* tetragonal Sc₂HfGa (P4/mmm, tetragonal): PBEsol formation enthalpy -0.32 eV atom⁻¹
* orthorhombic Zr₁₂Mn₂CuAu (Cmmm, orthorhombic): r2SCAN formation enthalpy -0.05 eV atom⁻¹